[LDA] tetragonal Pt2BaB2 in I4/mmm: bulk modulus B_0 = 113 GPa
[r2SCAN] cubic In3LiSe4 in Pm-3m: bulk modulus B_0 = 61 GPa